Calculated properties

| Formula | Symmetry | Method | Maximum on-site magnetic moment [μB] | Magnetization [T] | Magnitude of the spin polarization at the Fermi level [%] | Magnetic energy difference ΔE = E_other − EFM (lowest-energy other order) [meV per magnetic atom] |
|---|---|---|---|---|---|---|
| CrMn3LiTe5 | No. 12 | r²SCAN | 4.42 | 0.39 | 100 | -21 |